LAK with a full core hole on r²SCAN geometries run on reduced-density amorphous InGaZnO4 (ρ = 4.75 g cm⁻³), O atom (of a hydroxyl; neighbours Zn at 2.05 Å (which has 5 O), In at 2.21 Å (5 O), In at 2.37 Å (6 O); H at 0.981 Å; 0.98 Å from the defect) at interstitial H (charge +1; as a hydroxyl; nearest metals In at 2.6 Å, In at 2.6 Å, Zn at 2.8 Å, In at 2.8 Å and Zn at 3.0 Å) (remark: such values missed their lab check; a learned potential made the glass) finished: oxygen K-edge absorption threshold shift ΔE relative to the same atom in the absence of the defect = 1.93 eV, O K-edge NEXAFS centroid shift referenced to the same atom without the defect = 0.77 eV